Simulation summary

| Crystal | Symmetry | Theory | Result |
|---|---|---|---|
| Cs2TiCl2F4 | C2/m | r²SCAN+rVV10 shifted to the HSE06 gap | n(589 nm) at 43° from c 1.63; refractive index n along [010] at λ = 589 nm 1.65; index of refraction at 41° to the a-axis for a wavelength of 589 nm 1.77 |
| BaPdF5 | P-1 | DFT-r2SCAN | average QTAIM charge of Ba 1.77 e; average QTAIM charge of Pd 1.49 e; average QTAIM charge of F -0.65 e |
| YFe2Si3 | Cmcm | DFT-r2SCAN | Y 4d electron count per atom (filled states) 2.3; occupied Y 4d band center relative to the Fermi level -3.11 eV; Fe 3d electron count per atom (filled states) 7.1; occupied Fe 3d band center relative to the Fermi level -2.67 eV; Si 3p electron count per atom (filled states) 2.9; occupied Si 3p band center relative to the Fermi level -4.75 eV |
| Sc6AsO12 | R-3 | DFT-HSE06 | theoretical bandgap energy 0.00 eV |